Simulation summary

Task: estimate the r²SCAN result for cubic CaCo₂ (Fd-3m).
Answer: magnetisation μ0M 0.70 T and spin polarization at the Fermi level -63 %

Task: estimate the r2SCAN+U result for rhombohedral NiCr₁₅O₂₄ (R3).
Answer: magnetisation μ0M 0.12 T and spin polarization at the Fermi level 100 %

Q: What does r²SCAN give for rhombohedral Ce₂Ir₇ (R-3m)?
A: The magnetisation μ0M is 0.017 T and the spin polarization at the Fermi level is 4 %.

Q: What does r2SCAN+U give for triclinic Na₂LiMnCl₆ (P1)?
A: The magnetisation μ0M is 0.21 T.

Task: estimate the r²SCAN result for tetragonal Zr₃VPd₁₂ (P4/mmm).
Answer: magnetisation μ0M 0.090 T and spin polarization at the Fermi level 51 %

Q: What does r2SCAN+U give for tetragonal LaCe(AsO₄)₂ (I-4m2)?
A: The magnetisation μ0M is 0.065 T.

Q: What does r2SCAN+rVV10 give for hexagonal Y₆PtBi₂ (P-62m)?
A: The magnetisation μ0M is 0.20 T and the spin polarization at the Fermi level is 32 %.

Q: What does r²SCAN give for hexagonal Li₈CrS₆ (P6₃cm)?
A: The magnetisation μ0M is 0.087 T.

Task: estimate the r²SCAN result for LaRhTiO6 (C2).
Answer: magnetisation μ0M 0.20 T

Q: What does r2SCAN+U give for triclinic Fe₃Pa(BO₃)₄ (P1)?
A: The magnetisation μ0M is 0.17 T.

Task: estimate the r²SCAN result for orthorhombic CrCoIr₂ (Amm2).
Answer: magnetisation μ0M 0.056 T and spin polarization at the Fermi level -28 %

Task: estimate the r²SCAN result for monoclinic Na₂CrNpSe₄ (P2/m).
Answer: magnetisation μ0M 0.43 T and spin polarization at the Fermi level 100 %

Q: What does r²SCAN give for cubic KLi₄Cu₃Cl₁₂ (Im-3)?
A: The magnetisation μ0M is 0.058 T and the spin polarization at the Fermi level is 100 %.

Task: estimate the r²SCAN result for CoRh4ZnGa2 (P4/mmm).
Answer: magnetisation μ0M 0.36 T and spin polarization at the Fermi level -33 %

Q: What does r²SCAN give for rhombohedral K₆AgSn₂ (R-3m)?
A: The magnetisation μ0M is 0.029 T and the spin polarization at the Fermi level is -14 %.

Task: estimate the r²SCAN result for orthorhombic ScZr₄In (Cmmm).
Answer: magnetisation μ0M 0.069 T and spin polarization at the Fermi level 21 %

Task: estimate the r²SCAN result for monoclinic Zr₃Co₂ (C2/m).
Answer: magnetisation μ0M 0.060 T and spin polarization at the Fermi level 11 %

Task: estimate the r2SCAN+U result for trigonal YCrMoO₆ (P-31c).
Answer: magnetisation μ0M 0.32 T

Task: estimate the r2SCAN+U result for orthorhombic K₅NpF₉ (Cmc2₁).
Answer: magnetisation μ0M 0.14 T

Q: What does r²SCAN give for CaFe3Si2 (P63/mmc)?
A: The magnetisation μ0M is 0.74 T and the spin polarization at the Fermi level is -22 %.

Q: What does r²SCAN give for rhombohedral Sc₃CrFe₈ (R3m)?
A: The magnetisation μ0M is 0.85 T and the spin polarization at the Fermi level is -64 %.

Q: What does r²SCAN give for monoclinic Ca₂CuRuO₆ (C2)?
A: The magnetisation μ0M is 0.10 T.

Task: estimate the r2SCAN+rVV10 result for rhombohedral PaHIBr (R3m).
Answer: magnetisation μ0M 0.23 T and spin polarization at the Fermi level 100 %

Q: What does r²SCAN give for monoclinic Zr₂V₄Zn₃C₃ (C2/c)?
A: The magnetisation μ0M is 0.069 T and the spin polarization at the Fermi level is -10 %.